compound	space group	case	method	remark	result
MoRu₂Co intermetallic	P6̄m2	(112̄0) facet, 8.1 Å thin film	r2SCAN+rVV10	-	vacuum work function 4.23 eV
LiSbSe2	I41/amd	-	DFT-PBEsol	-	single-crystal elastic constant C44 21.40 GPa; Hill-averaged Poisson ratio 0.243; polycrystalline longitudinal sound velocity 4.158 km s⁻¹; aggregate shear-wave velocity V_S 2.422 km s⁻¹; Debye temperature (elastic) 283.8 K
PdNb₂Te₆ (palladium niobium telluride)	C2/m	-	r2SCAN+rVV10	-	average distance between Te and its 3 nearest neighbours 2.796 Å
Mn₂Fe₅Co intermetallic	I4mm	-	MEAM (force field)	-	lowest Γ-point phonon frequency excluding acoustic modes (imaginary reported as negative) 113.9 cm^-1
Sr2Ga3	Fdd2	Ge substituting for Ga (10-fold site), 1 in 18	DFT-HSE06	-	density of states N(E) averaged over approximately E_F ± 0.4 eV 0.387 states/eV per atom
Hf₂MoO₆ (hafnium molybdenum oxide)	C2/m	-	DFT-r2SCAN	doubtful: the result may have an error that comes from the set-up or the analysis	highest spin moment of any atom 1.308 μ_B
LaIn₆ intermetallic	P4/nbm	(100) facet, 9.8 Å thin film	DFT-r2SCAN	-	average nearest-neighbor distance 2.951 Å; geometric slab thickness excluding atomic radii 8.443 Å; minimum interatomic distance 2.782 Å
TiNbCo₂Pt₂Al₂	C222	-	DFT-PBEsol	-	ΔE_mix vs. I4̄m2 TiCoPtAl and I4̄m2 NbCoPtAl 12.07 meV atom⁻¹; Hill-averaged Poisson ratio 0.372; polycrystalline longitudinal sound velocity 5.141 km s⁻¹; aggregate shear-wave velocity V_S 2.318 km s⁻¹; Debye temperature (elastic) 324.4 K
ZrIrFe intermetallic	Imma	-	DFT-r2SCAN	-	density of states N(E) averaged over approximately E_F ± 0.4 eV 0.747 states/eV per atom; spin polarization ratio near the Fermi energy -20.56 %; highest spin moment of any atom 2.770 μ_B
IrCo₅Ni₄ intermetallic	P3m1	Pd-on-Ni substitution (site 2 of 4), 25% Pd doping	BEEF-vdW	-	density of states N(E) averaged over approximately E_F ± 0.4 eV 1.183 states/eV per atom; spin polarization ratio near the Fermi energy -54.52 %; net μ_spin per cell 11.19 μ_B; highest spin moment of any atom 1.875 μ_B
BaZn₅ intermetallic	Cmcm	-	DFT-PBEsol	-	density of states N(E) averaged over approximately E_F ± 0.4 eV 0.394 states/eV per atom
AuBS₂	P2₁	-	PET-OMat-S (machine-learned potential)	-	bulk modulus 52 GPa
CdHgS₂ (cadmium mercury sulfide)	Pmc2₁	Te-on-S substitution (site 2 of 2), substituted fraction x = 1/16	DFT-PBEsol	-	substitution energy 0.52 eV
HfTiSe₄ (hafnium titanium selenide)	P2/m	Sb-on-Ti substitution, substituted fraction x = 1/4	rVV10	-	density of states N(E) averaged over approximately E_F ± 0.4 eV 0.300 states/eV per atom
Ag2Ga2STe3	C2	Sb substituting for Te (site 1 of 2), 1 in 12	DFT (LDA)	-	calculated HOMO-LUMO gap 0.000 eV
Sr₄Mg₃Zn₂ intermetallic	C2/m	(110) facet, 4.3 Å thin film	DFT-HSE06	doubtful	density of states N(E) averaged over approximately E_F ± 0.2 eV 0.766 states/eV per atom
Ba2Pd5B4	C2/m	-	HISS	-	density of states N(E) averaged over approximately E_F ± 0.4 eV 0.198 states/eV per atom
Na₂TlAs (sodium thallium arsenide)	P2₁/m	-	DFT-PBEsol	-	bulk modulus 21 GPa
Li₄H₁₆AsP₃C₄O₁₂	P1	-	r2SCAN+D3(BJ)	-	ΔE_mix vs. P21/c LiH₄PCO₃ and P21/c LiH₄AsCO₃ 0.365 meV atom⁻¹
vanadium(IV) sulfide	Cmce	isolated sheet, layer count 4	mBEEF	doubtful	conduction band minimum below the vacuum level 5.99 eV
zirconium disilicide	C2/c	As-on-Si substitution (next to 2 Si and 6 Zr), substituted fraction x = 1/20	DFT-HSE06	-	density of states N(E) averaged over approximately E_F ± 0.4 eV 0.255 states/eV per atom
Au₄In₃Sb (gold indium antimonide)	Pmm2	-	DFT-HSE06	doubtful: it relaxed to a cell whose proportions differ from the given one's by over 8%	calculated bandgap 0.00 eV
Sc5Si3	P63/mcm	Bi substituting for Sc (8-fold site), 3.33% Bi	DFT-HSE06	-	density of states N(E) averaged over approximately E_F ± 0.4 eV 0.438 states/eV per atom
HfZrGe₂ (hafnium zirconium germanide)	Pmc2₁	-	PET-OMAD-S (machine-learned potential)	-	bulk modulus 124 GPa